First-principles data

compound, symmetry, system, functional, remark, electron band mass [m₀]
ScIn3Cr2O12, Amm2, -, LDA+U, doubtful, 1.11
ordered AlP0.2As0.8, "Imm2, No. 44", -, SCAN, doubtful, 0.32
ordered Cd0.5Zn0.5S0.75Se0.25, "Cm, No. 8", -, r²SCAN, -, 0.16
NiCl2 (nickel chloride), "P6_3mc, No. 186", "2D form, 3L", HISS, doubtful, 1.28
MgCd3Zn2S6, "P31m, No. 157", -, GGA-PBEsol, -, 0.16
CuAsO2, "P-1, No. 2", "2D form, 3L", r2SCAN+D3(BJ), -, 1.43
ordered Hf0.5Zr0.5SSe, "C2/m, No. 12", "2D form, 5L", HSE03, -, 0.45
LaCuO3, Pbcm, -, GGA-PBEsol, -, 2.51
Ba2La2CoTe2O12, "R-3, No. 148", -, r2SCAN+rVV10, -, 3.46
MgCd3Te4, P-43m, -, PBEsol+D3(BJ), -, 0.10
ordered Hf0.5ZrTi0.5S3O, "C2, No. 5", -, r²SCAN, doubtful, 4.17
K4AgAu3Zr2S8, "C2, No. 5", -, GGA-PBEsol, -, 0.32
ordered ZnSe0.25Te0.25S0.5, "Cm, No. 8", -, DFT-LDA, -, 0.14
Cu2HgIn2S5, Cm, -, HSE, -, 0.12
RbKSe5, "Cm, No. 8", -, HISS, -, 0.68
Al3AsSb2, "I-4m2, No. 119", -, HISS, -, 0.22